Computed values

When SiH(CH3)3(ads) → SiH(CH3)2(ads) + CH3(ads) on O-covered Ru(0001), initial O coverage 9.8 atoms nm⁻² (1.02 nm² surface supercell) is calculated with harmonic transition-state theory on rev-vdW-DF2 (remark: this method missed its lab check on clean surfaces' barriers; the barrier may be too high, as the path starts above the reactants' lowest state; the layer rearranges into a higher form than its reference, and a lower one may exist; DFT didn't follow the whole path; may be too fast, as any rise to the separated fragments isn't counted), the log₁₀ of the forward rate constant k_f (s⁻¹) at 200 °C is -5.6, the log₁₀ of the forward rate constant k_f (s⁻¹) at 300 °C is -2.7 and the log₁₀ of the forward rate constant k_f (s⁻¹) at 400 °C is -0.7.

When the reaction Rh(acac)(cod)* → Rh(CH3C(O)CHC(CH2)O)(cod)* + H* on Rh(211) precovered with 1.1 acac per nm² (1.78 nm² cell, acac: acetylacetonate, cod: 1,5-cyclooctadiene) is calculated with harmonic transition-state theory on rev-vdW-DF2 (remark: this method missed its lab check on clean surfaces' barriers; may be too fast, as any rise to the separated fragments isn't counted), the log₁₀ of the forward rate constant k_f (s⁻¹) at 200 °C is 10.0, the log₁₀ of the forward rate constant k_f (s⁻¹) at 300 °C is 10.4, the log₁₀ of the forward rate constant k_f (s⁻¹) at 400 °C is 10.8 and the log10 of the reactive sticking coefficient at 300 °C, neglecting site blocking by the layer is 0.0.

When the dissociation of adsorbed HCOOH into adsorbed CHOH and O on Ir(111) at an EtCp precoverage of 1.9 nm⁻² (1.61 nm² surface supercell) is calculated with harmonic transition-state theory on optB88-vdW//rev-vdW-DF2 (remark: the same calculation in rev-vdW-DF2 missed its lab check on clean surfaces' barriers), the log₁₀ of the forward rate constant k_f (s⁻¹) at 200 °C is 1.5, the log₁₀ of the forward rate constant k_f (s⁻¹) at 300 °C is 3.0, the log₁₀ of the forward rate constant k_f (s⁻¹) at 400 °C is 4.1 and the log₁₀(k_−1/s⁻¹), reverse step, per site with θ = 1 for each reacting adsorbate, T = 300 °C is 6.8.

When Mo(c-CCHCHCHCHCH)(CO)3* → Mo(CO)3* + c-CCHCHCHCHCH* on Mo(110) is calculated with harmonic transition-state theory on optB88-vdW//rev-vdW-DF2 (remark: the same calculation in rev-vdW-DF2 missed its lab check on barriers; an adsorbate's ring lies on the surface, and has nearly left its metal), the log₁₀ of the forward rate constant k_f (s⁻¹) at 200 °C is 6.9, the log₁₀ of the forward rate constant k_f (s⁻¹) at 300 °C is 7.8 and the log₁₀ of the forward rate constant k_f (s⁻¹) at 400 °C is 8.4.